Calculated properties

Ir(acac) adsorbed on Ir(111), acac: acetylacetonate / rev-vdW-DF2 / shortest bond from adsorbate Ir to surface Ir 2.42 Å / shortest bond from adsorbate C to surface Ir 2.15 Å / shortest bond from adsorbate O to surface Ir 2.12 Å / Ir-C bond length within the adsorbate 2.10 Å / longest C-C bond length within the adsorbate 1.54 Å / Ir-O bond length within the adsorbate 1.98 Å